## Ti3InO (Pm-3m)
DFT (r2SCAN) results
remark: the magnetic order is undecided
magnetic moment: 0.62 μB per atom

## CoRu<sub>3</sub> (P-6m2)
DFT (r2SCAN) results
largest atomic moment: 1.82 μB
magnetisation: 0.37 T
size of the spin polarisation at Fermi level: 15 %
lead of parallel spins over the best other order: 22 meV per magnetic atom

## Cs2HgZn2SnTe6 (C2/c), temperature: 300
r2SCAN+rVV10 results
lattice thermal conductivity along c at 300 K by the Boltzmann equation in r2SCAN: 0.23 W/(m K)

## Ag3Au3Ge10P12 (R3m)
DFT (r2SCAN) results
volume: 19.7 Å³ per atom

## B<sub>2</sub>Rh<sub>2</sub>Sr (Fddd)
DFT (r2SCAN) results
bulk modulus: 152 GPa

## B-type Dy<sub>2</sub>O<sub>3</sub>
DFT (r2SCAN) results
remark: 4f moments left out
magnetic moment: 0.00 μB per atom

## BaMg2Bi2 (P-3m1)
DFT (r2SCAN) results
formation energy: -0.80 eV per atom

## NdCrB4 (Cmmm), temperature: 300
hybrid DFT (HSE06) results
remark: without scattering by electrons or spins, k-mesh untested; metallic, and in good metals electrons carry most of the heat; the lattice part leaves out scattering by electrons, so may be too high
lattice thermal conductivity in its best direction at 300 K by the Boltzmann equation in HSE06: 48.96 W/(m K)
mean lattice thermal conductivity with one isotope of each element at 300 K by the Boltzmann equation in HSE06: 44.70 W/(m K)
lattice thermal conductivity along a at 300 K by the Boltzmann equation in HSE06: 33.93 W/(m K)
lattice thermal conductivity along b at 300 K by the Boltzmann equation in HSE06: 35.76 W/(m K)
lattice thermal conductivity along c at 300 K by the Boltzmann equation in HSE06: 48.96 W/(m K)

## Ga<sub>2</sub>MnN<sub>4</sub>Sn (I-42m)
hybrid DFT (HSE06) results
magnetic moment: 0.00 μB per atom

## B<sub>2</sub>CLaNi<sub>2</sub> (I4/mmm)
DFT (r2SCAN) results
shear modulus: 70 GPa
Young's modulus: 185 GPa

## La<sub>2</sub>Pd<sub>3</sub>Si<sub>5</sub> (Ibam)
DFT (r2SCAN) results
formation energy: -0.87 eV per atom

## Ga<sub>3</sub>Mo<sub>4</sub>SSe<sub>10</sub> (P3)
r2SCAN+rVV10 results
volume: 22.2 Å³ per atom

## BiInS<sub>2</sub> (R-3m)
DFT (r2SCAN) results
magnetic moment: 0.00 μB per atom

## Cu2CdGeTeS3 (Cm)
hybrid DFT (HSE06) results
computed least direct gap: 1.20 eV
computed band gap with spin-orbit coupling: 1.16 eV

## LaLuO<sub>5</sub>S<sub>2</sub>Ti<sub>2</sub> (I4mm), (110) slab
DFT (r2SCAN) results
surface energy: 0.91 J/m²

## CaPbSnTe<sub>3</sub> (Imm2), temperature: 300
Boltzmann equation in PBEsol results
mean lattice thermal conductivity at 300 K by the Boltzmann equation in PBEsol: 1.82 W/(m K)
lattice thermal conductivity in its worst direction at 300 K by the Boltzmann equation in PBEsol: 1.20 W/(m K)
ratio of the best direction's lattice thermal conductivity to the worst's at 300 K by the Boltzmann equation in PBEsol: 2.46
mean width of the phonons, as a share of their frequency, at 300 K by the Boltzmann equation in PBEsol: 3.34 %
share of the lattice thermal conductivity that is tunnelling between modes at 300 K by the Boltzmann equation in PBEsol: 9.06 %

## BaS<sub>4</sub>Zn<sub>3</sub> (I-42m)
DFT (r2SCAN) results
bulk modulus: 54 GPa

## Ga<sub>2</sub>InNi<sub>3</sub> (P6/mmm)
DFT (r2SCAN) results
shear modulus: 73 GPa
Young's modulus: 185 GPa

## As<sub>2</sub>Fe<sub>2</sub>Ga (Pm), double counting: fixed, bands: r2scan, kelvin: 600, wavelength: 5000
r2SCAN+DMFT at 600 K with no U on the anions and a fixed double counting results
paramagnet's gap in DMFT's optics: 0.0 eV
reflectance at 5000 nm by DMFT: 79 %
absorption coefficient at 5000 nm by DMFT: 21.5 per μm
weight of the conductivity under 0.5 eV by DMFT, as a share of the bands': 86 %
solar absorptance of a flat surface by DMFT: 44 %
daylight transmittance of a metal's 10 nm film by DMFT: 30 %

## SbSn<sub>2</sub> (P-3m1)
r2SCAN+rVV10 results
shear modulus: 25 GPa
Young's modulus: 65 GPa

## zinc-blende CoSe
DFT (r2SCAN) results
mean linear thermal expansion at 300 K in the full quasi-harmonic approximation by r2SCAN: 6.6 10⁻⁶/K
share of the positive part of the expansion at 300 K that modes with a negative Grüneisen parameter cancel, by r2SCAN: 28 %
thermal pressure coefficient with every mode excited by r2SCAN: 1.24 MPa/K

## Bi<sub>2</sub>LaLi<sub>3</sub>O<sub>12</sub>Te<sub>2</sub> (I4<sub>1</sub>/acd), temperature: 300
DFT (r2SCAN) results
lattice thermal conductivity in its best direction at 300 K by the Boltzmann equation in r2SCAN: 1.02 W/(m K)
mean lattice thermal conductivity with one isotope of each element at 300 K by the Boltzmann equation in r2SCAN: 0.96 W/(m K)
share of the heat-carrying phonons' scattering that is by four-phonon collisions at 300 K by the Boltzmann equation in r2SCAN: 17.9 %
free path beyond which half of the heat is carried at 300 K by the Boltzmann equation in r2SCAN: 0.8 nm
lattice thermal conductivity along a at 300 K by the Boltzmann equation in r2SCAN: 0.93 W/(m K)
lattice thermal conductivity along b at 300 K by the Boltzmann equation in r2SCAN: 0.93 W/(m K)

## GaO<sub>4</sub>V (C222<sub>1</sub>), element: V
harmonic phonons in HSE06 (as a correction to r2SCAN's) results
remark: relaxed again to a volume 12% larger than its try's
lowest optical phonon at Γ (negative if imaginary) by HSE06: -21 cm⁻¹
highest phonon at Γ without the LO shift by HSE06: 1062 cm⁻¹
lowest phonon among the waves that double the cell (negative if imaginary) by HSE06: 8 cm⁻¹
most imaginary phonon (negative, or 0 if there is none) by HSE06: -21 cm⁻¹
top of the phonon spectrum by HSE06: 1068 cm⁻¹

## B<sub>8</sub>MoRu<sub>3</sub> (Pmm2)
DFT (r2SCAN) results
volume: 9.0 Å³ per atom

## SrTe3O8 (P42/m)
DFT (r2SCAN) results
computed band gap: 2.99 eV

## AcMg<sub>2</sub>Si<sub>2</sub> (P4/mmm)
DFT (PBEsol) results
shear modulus: 51 GPa
Young's modulus: 122 GPa

## CdZnSiTe4 (I-4)
DFT (r2SCAN) results
volume: 31.5 Å³ per atom

## ordered Hf<sub>0.5</sub>Ti<sub>0.5</sub>C (R-3m)
DFT (r2SCAN) results
phonon-limited resistivity at 300 K: 13.8 μΩ cm

## Ga<sub>5</sub>Ge<sub>2</sub>N<sub>8</sub>Zn (P-42m)
DFT (r2SCAN) results
formation energy: -0.40 eV per atom

## Cu<sub>5</sub>K<sub>3</sub>Se<sub>5</sub> (Cmcm)
r2SCAN+rVV10 results
width of the clear window above the lowest plasmon: 1.63 eV
width of the hyperbolic range of photon energy: 1.23 eV
chroma C*: 21
lightness L*: 30
redness a*: 17
yellowness b*: -12

## FInO<sub>3</sub>Te (P2<sub>1</sub>/c)
DFT (r2SCAN) results
bulk modulus: 42 GPa

## F<sub>6</sub>NOP (P1)
r2SCAN+rVV10 results
density: 2.85 g/cm³
energy above competing phases: -46 meV/atom
cohesive energy: 3.98 eV/atom